Calculated properties

| crystal | symmetry | functional | D(EF) with spin-orbit interaction [per eV per atom] |
|---|---|---|---|
| La2Rh4ZnSn3 | P-4m2 | DFT (r2SCAN) | 0.69 |
| Zr5GaSn2 | I4/mcm | DFT (r2SCAN) | 0.81 |
| Y4Rh3Bi8 | P-4m2 | r2SCAN+rVV10 | 0.59 |
| MoPt9Zn2 | P4/mmm | DFT (r2SCAN) | 0.71 |